{"formula": "TiSnPt2Se8", "sg": "Cm", "xc": "HSE06+D3", "volume [A^3/atom]": 23.5}
{"formula": "TaZr2HfSe8", "sg": "P2/m", "case": "sulfur-on-selenium substitution (site 3 of 4), 1 in 16", "xc": "DFT-LDA", "remark": "doubtful: it includes the strain energy of another functional's geometry", "ΔE_sub [eV]": -0.47}
{"formula": "Pt4Ta3", "case": "(110)-oriented film, about 7 Å thick, with Ti for the outermost Ta", "xc": "EV93", "calculated energy band gap [eV]": 0.00}
{"formula": "Al2Cu2Ni", "case": "(0001)-oriented film, about 10 Å thick (on the ordered crystal's own axes), with Mn for the outermost Al", "xc": "HSE12s", "net spin moment [μB per atom]": 1.98}